DFT results

SrAuZnSi<sub>2</sub> (I-4m2) / r²SCAN / d<sub>NN</sub>(Si–Si) 2.38 Å / minimum Au–Si interatomic distance 2.57 Å / minimum Zn–Si interatomic distance 2.57 Å / minimum Sr–Si interatomic distance 3.27 Å
Mn<sub>3</sub>(PO<sub>4</sub>)<sub>2</sub> (P2<sub>1</sub>/c) / r2SCAN+U / minimum P–O interatomic distance 1.53 Å / minimum Mn–O interatomic distance 2.10 Å
NbFeNi2 (P4/mmm) / r²SCAN / minimum Nb–Fe interatomic distance 2.58 Å / d<sub>NN</sub>(Ni–Ni) 2.58 Å
Cs<sub>3</sub>SrPu<sub>2</sub>Cl<sub>9</sub> (P-3m1) / r2SCAN+rVV10 / minimum Pu–Cl interatomic distance 2.79 Å / minimum Sr–Cl interatomic distance 2.81 Å / minimum Cs–Cl interatomic distance 3.92 Å
Sc3MgGa12 (P4/mmm) / r²SCAN / d<sub>NN</sub>(Ga–Ga) 2.87 Å / minimum Sc–Ga interatomic distance 2.88 Å / minimum Mg–Ga interatomic distance 2.89 Å
YCrO4 (I4122) / r2SCAN+U / minimum Cr–O interatomic distance 1.69 Å / minimum Y–O interatomic distance 2.31 Å
Np(PO<sub>4</sub>)Cl (C2/m) / r²SCAN / minimum P–O interatomic distance 1.51 Å / minimum Np–O interatomic distance 2.20 Å / minimum Np–Cl interatomic distance 2.69 Å
PdGeSeS<sub>2</sub> (C2/m) / r2SCAN+rVV10 / minimum Ge–S interatomic distance 2.23 Å / minimum Pd–S interatomic distance 2.34 Å / minimum Ge–Se interatomic distance 2.38 Å